loss of one H atom from adsorbed SiHI2 to the surface, forming SiI2* and H*, on Si-terminated WSi2(112) in the tetragonal phase was studied in harmonic transition-state theory on RPBE//rev-vdW-DF2 (remark: no saddle, as the path falls straight to the products), where its log10 of the forward rate constant in s⁻¹ at 200 °C equals 7.1, its log10 of the forward rate constant in s⁻¹ at 300 °C equals 8.0 and its log10 of the forward rate constant in s⁻¹ at 400 °C equals 8.6.
Within r2SCAN-D4//ωB97X-D3(BJ), the gas-phase ion-pair formation e⁻ + SnMeI → SnMe⁺ + I⁻ + e⁻ (remark: not checked against measurements) is found to have a thermodynamic energy threshold E_thr at 0 K of 6.71 eV.
Within RPBE, Sb_Pt in face-centered cubic platinum (remark: the same calculation in PBEsol missed its lab check) is found to have a trace of the relaxation volume tensor of 5.0 Å^3, a dE_f/dε for biaxial strain in the (111) plane, tension positive of -54 meV/% and a dE_f/dε (uniaxial stress ∥ [100], tensile ε > 0) of -12 meV/%.
Within ωB97X-D3(BJ), the initial complex of GaF3 with Zn(C2H5)2 on the gas-phase ligand-exchange pathway to Ga(C2H5)F2 + Zn(C2H5)F (singlet) is found to have an entropy minus the summed entropies of the isolated reactants, all at 1 bar and 298 K of -172.6 J/(mol K), a r(Ga–C) for the extra bond linking the two reactants of 2.39 Å, a Ga-C MBO (additional reactant–reactant bond) of 0.25 and a sum of Hirshfeld atomic charges Σq over the fragment from reactant 1 of -0.16 e.